Computed values

Calculations on W2Ru3Ni (Cm) (-1.2% biaxial strain in the (100) plane) with HSE06 hybrid DFT yield an average volume per atom of 13.7 Å^3/atom.